compound & system & functional & remark & C$_Q$(⁴⁷Ti) [MHz] \\
\hline
anatase TiO$_2$ & Cu replacing Ti, charge -2, spin 1/2, about C2v symmetry, nucleus: Ti with 6 O at 1.85 to 2.01 Å, 3.72 Å from the atom with the most spin, mean of 2 alike & r2SCAN on HSE06 geometries & not checked against measurements & -15.2 \\